formula & space group & case & method & work function [eV] \\
\hline
MnNiS4 & C2/m, no. 12 & 2D sheet, 1-layer & DFT (LDA) & 6.1 \\